DFT results

crystal  method  remark  result
TiSi(210) surface reaction SiHI* → SiH* + I* (Si-terminated slab, cell edges b < c < a)  rev-vdW-DF2  the saddle has no imaginary mode on a rigid slab  transition-state Si–I bond length for the bond being broken 3.14 Å; net charge on the adsorbate at the saddle point (Bader partitioning) -0.61 e; ZPE correction to Ea,fwd -0.01 eV
the reaction SiCl2I2* → SiCl2I* + I* on Si/Ti-terminated C54-TiSi2(131) (axes a < b < c)  rev-vdW-DF2  it probably has a faster way to split  transition-state Si–I bond length for the bond being broken 3.26 Å; magnitude of the TS imaginary frequency with the slab atoms held fixed 31 1/cm; net charge on the adsorbate at the saddle point (Bader partitioning) -1.04 e; ZPE correction to Ea,fwd 0.00 eV
the reaction SiFI2* → SiFI* + I* on Si-terminated tetragonal WSi2(112)  rev-vdW-DF2  the surface itself rearranges  transition-state Si–I bond length for the bond being broken 3.01 Å; magnitude of the TS imaginary frequency with the slab atoms held fixed 13 1/cm; net charge on the adsorbate at the saddle point (Bader partitioning) -0.43 e; ZPE correction to Ea,fwd -0.01 eV